Simulation summary

| Compound | Space group | Case | Method | Remark | Result |
|---|---|---|---|---|---|
| CoNi3Ge4 | #6 | neutral nickel vacancy (site 1 of 3), 32-atom host supercell, chemical potentials taken from the elemental phases | DFT (PBEsol) | - | formation enthalpy 1.3 eV |
| (0001) MnFe2Ni2 surface | #166 | slab thickness = 8.0 Å | DFT (PBEsol) | - | D(E) averaged from about 0.2 eV below to about 0.2 eV above EF 1.517 states/eV per atom; near-EF spin polarization -12.77 %; maximum local spin moment 2.607 μ_B |
| K2Al2SeS3 | #1 | - | HSE06+BSE | - | median energy of optical transitions 6.619 eV |
| Y2NiF8 | #12 | - | DFT (PBEsol) | - | formation energy -3.4 eV atom⁻¹ |
| FeRu2Co5Ni2 | #8 | - | MACE-MPA-0 (machine-learned potential) | - | bulk modulus B0 200 GPa |
| (010) ordered Si0.5Ge0.25Sn0.25 surface | #42 | H-terminated 14.5 Å slab | hybrid DFT (HSE06) | - | valence band maximum below the vacuum level 4.6 eV |
| CrB-type scandium monosilicide | - | scandium-site iron, 1 out of 14 | DFT (r2SCAN) | - | energy of substitution 2.7 eV |
| NiSeO3 (nickel selenite) | #62 | (100) surface, slab thickness = 5.8 Å | DFT (PBEsol) | not the ground state | maximum local spin moment 1.525 μ_B |
| (110) Ti5Co4Al surface | #123 | slab thickness = 6.1 Å | EAM (force field) | - | surface energy per unit area 1.6 J/m² |
| (101) Mg5La4Y surface | #123 | slab thickness = 11.4 Å | r2SCAN+SOC | doubtful: it includes the strain energy of another functional's geometry | surface energy per unit area 0.9 J/m² |
| Sc4PtAu2Zn | R-3m | (11-20) surface, 4.7 Å film | DFT (PBEsol) | - | vacuum work function 3.7 eV |
| Pd5Au7 | - | (100)-oriented film, ~13 Å slab cut parallel to {10-12} of the hexagonal parent structure, with Ag occupying the outermost Au sites | DFT (PBEsol) | - | vacuum work function 5.1 eV |
| A15 V3Au | - | gold-site aluminum, 1 out of 8 | DFT (r2SCAN) | - | D(E) averaged from about 0.4 eV below to about 0.4 eV above EF 1.211 states/eV per atom |
| LiBa3Ru2O9 | #164 | neutral barium vacancy (site 1 of 2), 30-atom supercell | mBEEF | - | D(E) averaged from about 0.4 eV below to about 0.4 eV above EF 0.594 states/eV per atom |
| (10-10) NiAgCu4 surface | #164 | slab thickness = 9.0 Å | HISS | doubtful: it includes the strain energy of another functional's geometry | surface energy per unit area 1.0 J/m² |
| HgCN2 (mercury(II) cyanamide) | #14 | mercury-site zinc, with 25% zinc | rVV10 | doubtful | mean dopant–neighbour distance over the 2 closest atoms 2.065 Å |
| HfVSi2O7 | #5 | oxygen-site fluorine (site 1 of 4), 1 out of 21 | DFT (r2SCAN) | - | cell parameter a 6.303 Å; b-axis length 8.509 Å; c 4.848 Å; mean dopant–neighbour distance over the 2 closest atoms 1.835 Å; lattice volume change on a per-atom basis -0.161 % |
| Ni9HfTi8 | #157 | - | DFT (r2SCAN) | - | crystal density 7.380 g/cm3; average distance from each atom to its closest neighbor 2.481 Å; cell parameter a 7.331 Å; c 5.268 Å; mean Ti–neighbor distance (7 nearest neighbors) 2.600 Å; mean Hf–neighbor distance (7 nearest neighbors) 2.608 Å |
| SrMg2Pd | #63 | neutral magnesium vacancy, 32-atom supercell | hybrid DFT (HSE06) | - | D(E) averaged from about 0.4 eV below to about 0.4 eV above EF 0.463 states/eV per atom |
| HgAl2SeTe3 | #1 | selenium-site antimony, 1 out of 5 | TM | doubtful: it includes the strain energy of another functional's geometry | energy of substitution 2.1 eV |
| CsKMg2SbAs | #44 | - | DFT (PBEsol) | doubtful | static k value 13 |
| K2UO4 (potassium uranate) | #139 | (001) surface, slab thickness = 19.8 Å | MGGAC | - | valence band maximum below the vacuum level 4.3 eV |
| Zn3Hg3Se4Te2 | #8 | - | Stillinger-Weber (force field) | - | Voigt–Reuss–Hill shear modulus 23.17 GPa; Young's modulus (Voigt–Reuss–Hill average) 61.44 GPa; max. Γ phonon freq. (computed cell) 306.5 1/cm; enthalpy of mixing ΔH_mix from the P31m end members Hg3Se2Te and Zn3Se2Te 13.38 meV atom⁻¹; isotropic Poisson ratio (VRH) 0.326; longitudinal acoustic velocity (polycrystalline average) 3.584 km/s |
| CaCo3B2 | #191 | neutral interstitial carbon, 36-atom host supercell, chemical potentials taken from the elemental phases | PET-OMat-S (machine-learned potential) | - | formation enthalpy 1.7 eV |
| Hf2Pt9Ga | #123 | neutral platinum vacancy (site 1 of 4), 24-atom host supercell, chemical potentials taken from the elemental phases | DFT (PBEsol) | - | formation enthalpy 1.5 eV |
| CaVGe3 | P63/mmc | (10-10) surface, 5.3 Å film | DFT (LDA) | doubtful: it includes the strain energy of another functional's geometry | surface energy per unit area 1.2 J/m² |
| AgRa2ReS2O4 | I4/mmm | - | DFT (r2SCAN) | - | calculated energy gap 1.1 eV |
| AuAg4 | #87 | - | PET-MAD-S 1.6 (machine-learned potential) | - | stiffness matrix element C44 39.78 GPa; isotropic Poisson ratio (VRH) 0.364; longitudinal acoustic velocity (polycrystalline average) 3.295 km/s; transverse elastic wave velocity in the polycrystal 1.525 km/s; θD^el 196.9 K |
| Mg2YPd4Al | R-3m | (11-20) surface, 11.3 Å film | vdW-DF2 | doubtful: it includes the strain energy of another functional's geometry | surface energy per unit area 0.8 J/m² |
| NaGdSe2 | R-3m | - | hybrid DFT (HSE06) | doubtful: it includes the strain energy of another functional's geometry | formation energy -1.9 eV atom⁻¹ |
| (100) Co2PtNi3Al6 surface | #10 | slab thickness = 12.2 Å | r2SCAN+rVV10 | - | calculated energy gap 0.0 eV |
| TiSn3S6Te2 | P3m1 | neutral S vacancy (site 5 of 6), 36-atom cell | SOGGA | - | D(E) averaged from about 0.4 eV below to about 0.4 eV above EF 0.299 states/eV per atom |